First-principles data

| Compound | Space group | Case | Theory | Result |
|---|---|---|---|---|
| AlTi₄C₂As | P-6m2, #187 | Ga_{Al} center, 1 in 4 | r2SCAN | density of states within about 0.4 eV of the Fermi level 0.470 states/eV per atom |
| HfSiC₂ | P6₃mc, #186 | Al_{Si} center, under +0.8% of biaxial strain in the (0001) plane (on the ordered crystal's own axes), 1 in 8 | r2SCAN | substitution energy 0.7 eV |
| (010)-oriented Ge₂SiN₄ surface | P2₁/m, #11 | 6.1 Å film | HSE06@PBE | computed band gap 2.5 eV |
| Y2Si2O7 | - | (110) film, about 11 Å thick, with Se for the outermost O | HSE06@PBE | computed smallest direct gap 5.266 eV |
| GeSi3 | P2/m | (001) surface, 6.7 Å film, hydrogen-capped | PBE0@PBE | electron affinity 2.9 eV |
| (10-10)-oriented ordered Hg₀.₅Cd₀.₅S surface | P6₃mc, #186 | 7.2 Å film | HSE06@PBE | ionization potential 6.3 eV |
| Al₂Ru | I4/mmm, #139 | neutral Al_{Ru} center, 27-atom cell | r2SCAN | mean outward shift of the defect site's first shell of neighbours 0.022 Å; largest shift of a host atom 0.049 Å |
| InScO3 | P3m1 | (11-20) surface, 11.8 Å film | PBEsol | ionization potential 5.2 eV |